Computed values

Q: What does CCSD(T)//ωB97X-D3(BJ) give for the gas-phase dissociative electron attachment e⁻ + As(vinyl) → As⁻ + C2H3 (remark: not checked against measurements)?
A: The thermochemical threshold energy at 0 K is 2.02 eV.

Task: estimate the r2SCAN+rVV10 result for one H2O molecule in silicon-rich amorphous SiN:H containing 13 at.% hydrogen (modeled as Si52N56H16) (at one cell's lowest site, centred 2.38 Å from the nearest atom of the undisturbed glass, closest contact H to N 2.06 Å) (remark: not checked against measurements; the glass is a bond-switching model; for the intact gas, which may also react with the glass).
Answer: solution energy (from the free gas, negative if bound) -0.51 eV and zero-point correction to the solution energy 0.07 eV

Task: estimate the HISS result for an O vacancy with added N near the interface of amorphous Al2O3 on amorphous InGa3Zn2O8 (0.7 Å into the amorphous Al2O3 from interface 1) (remark: one site in one model; includes a wider rearrangement of the stack; the same calculation in HSE06 missed its lab check).
Answer: transition level above valence band of amorphous InGa3Zn2O8 (+2/+1) 1.67 eV and transition level above valence band of amorphous InGa3Zn2O8 (+1/0) 2.48 eV

Q: What does r2SCAN+rVV10 give for a full inhibitor layer of phenol (bound by phenol → C6H5O* + ½ H2) on pristine Ru(0001) (1.57 nm² cell, 2.5 molecules per nm²)?
A: The diameter of the widest opening once the most weakly held molecule is removed is 4.9 Å, the fraction of the surface covered by the molecules' van der Waals spheres is 0.90, the diameter of the widest opening is 1.5 Å and the mean height of the molecules' top atoms above the surface is 2.6 Å.

Q: What does GGA-PBEsol give for a Zn_C center in 4H-SiC (P6_3mc, No. 186) (4H polytype, hexagonal (h) C site, neutral, 2 unpaired electrons) (remark: its small supercell probably lowers the symmetry; from a small supercell, whose images affect the defect strongly; sensitive to a small gap between the defect's levels)?
A: The stretching force constant between Zn and Si (the nearest Si) is 14.5 eV/Å² and the stretching force constant between Zn and Si (the 2nd to 4th nearest Si) is 11.3 eV/Å².

Task: estimate the r2SCAN+rVV10//rev-vdW-DF2 result for the reaction Rh(EtCp)(cod)(g) + 39/2 H2(g) → Rh(s) + 15 CH4(g) (cod: 1,5-cyclooctadiene) (remark: this method missed its lab check, putting depositions too far uphill).
Answer: electronic reaction energy -16.86 eV, reaction free energy with each gas at 1 bar (200 °C) -12.12 eV, reaction free energy with each gas at 1 bar (300 °C) -11.71 eV and reaction free energy with each gas at 1 bar (400 °C) -11.22 eV

Task: estimate the r2SCAN + harmonic transition-state theory result for O migration by the interstitial mechanism in HfN (Fm-3m) (under 1 bar of O2, as if the solution stayed dilute and no compound formed) (remark: not checked against measurements; beyond the dilute limit, so only a formal value).
Answer: log10 of the permeability in atoms/(m s) (100 °C) -4.2, log10 of the permeability in atoms/(m s) (400 °C) 5.7 and log10 of the permeability in atoms/(m s) (800 °C) 10.4

Task: estimate the PBEsol on HSE06 geometries result for a Si dangling bond (backed by three Si) (charge +1; 1.0 Å into the Si from the Si/SiO2 interface at the channel's upper face; nearest its centre are Si at 0.0 Å, Si at 2.3 Å and Si at 2.3 Å) in a stack of La-incorporated HfO2/SiO2 on Si(001) (remark: atoms' shifts narrowly missed their lab check; one small model of the interface).
Answer: initial-state Si 2p binding-energy shift caused by the defect (one atom 0.0 Å from the defect's centre) 1.16 eV, initial-state Si 2p binding-energy shift caused by the defect (mean over 2 atoms 2.3 Å from the defect's centre) 0.42 eV, initial-state Si 2p binding-energy shift caused by the defect (one atom 2.4 Å from the defect's centre) 0.26 eV, initial-state Si 2p binding-energy shift caused by the defect (one atom 3.0 Å from the defect's centre) 0.42 eV, initial-state Si 2p binding-energy shift caused by the defect (one atom 3.2 Å from the defect's centre) 0.26 eV and initial-state O 1s binding-energy shift caused by the defect (one atom 3.3 Å from the defect's centre) 0.20 eV

Task: estimate the a collision-limit estimate on PBE0-D3(BJ) result for the gas-phase reaction FeCl → Fe + Cl (remark: not checked against measurements; a ground state's spin is unsure).
Answer: log10 of an upper bound on the high-pressure rate constant in s⁻¹ (200 °C) -22.9, log10 of an upper bound on the high-pressure rate constant in s⁻¹ (300 °C) -16.3 and log10 of an upper bound on the high-pressure rate constant in s⁻¹ (400 °C) -11.7

Task: estimate the r2SCAN on r2SCAN+rVV10 geometries result for one H2 molecule in amorphous phase of HfSiO4 (at one cell's bottleneck, in a ring of 2 Hf, 4 Si and 6 O atoms, centred 2.23 Å from the nearest atom of the undisturbed glass, closest contact H to O 2.12 Å) (remark: not checked against measurements; a learned potential made the glass).
Answer: barrier to permeation (highest point of the easiest path through the glass, relative to the free gas) 0.42 eV and barrier to diffusion (highest point of the easiest path through the glass, relative to the lowest site) 0.49 eV

Task: estimate the HSE result for a Cr_Si center in beta-Si3N4 (charge -1, spin 3/2, about Cs symmetry, nucleus: Si with 4 N at 1.66 to 1.74 Å, 2.97 Å from the atom with the most spin, mean of 2 alike) (remark: the isotropic part lacks core polarization).
Answer: isotropic ²⁹Si hyperfine coupling a -6.37 MHz and axial ²⁹Si hyperfine coupling b (A∥ = a + 2b) 0.47 MHz

Q: What does ωB97M-V//ωB97X-D3(BJ) give for the product complex of the gas-phase silylation Cu(acac)2 + Si2H6 → Cu(SiH3)(acac) + SiH3OC(CH3)(CHC(CH3)(O)) (doublet; acac: acetylacetonate) (remark: not checked against measurements)?
A: The enthalpy at 298 K relative to the separated reactants is 11.8 kJ/mol.